Computed values

Compound, Method, Remark, Standard-state reduction potential referenced to SHE [V]
the aqueous half-reaction [TiF2(OH)2(H2O)2] + H⁺ + e⁻ ⇌ [TiF2(OH)(H2O)3], PBE0-D3(BJ)/SMD//B3LYP-D4 with 12 explicit outer waters, the method's mean absolute error on like measurements is 0.19 V, -0.10
aqueous [TiCl(OH)(H2O)4]²⁺/[TiCl(H2O)5]²⁺ couple with H⁺ uptake, ωB97M-V/SMD//B3LYP-D4 with no outer waters, this method missed its lab check; the method's mean absolute error on like measurements is 0.49 V, 0.82
aqueous [Ni(NH3)5(H2O)]³⁺/²⁺ couple, ωB97M-V/SMD//B3LYP-D4 with no outer waters and a literature proton hydration energy, this method missed its lab check; the method's mean absolute error on like measurements is 0.49 V, 1.96
the aqueous half-reaction [PtCl(OH)5]²⁻ + 2 H⁺ + 2 e⁻ ⇌ [PtCl(OH)3]²⁻ + 2 H2O, PBE0-D3(BJ)/SMD//B3LYP-D4 with no outer waters, the same calculation in ωB97M-V/SMD missed its lab check; the method's mean absolute error on like measurements is 0.38 V, 0.91